Computed values

1. Ga3Li (Pm-3m, no. 221), -2.4% (111) biaxial strain, out-of-plane dimension fixed: DFT-LDA (remark: without LO-TO splitting) highest zone-center phonon 357 cm⁻¹
2. FeCoNi2B4 (Pm): SevenNet-l3i5 (machine-learned potential) shear modulus (Hill average) 82.12 GPa, Young's modulus (Hill average) 223.0 GPa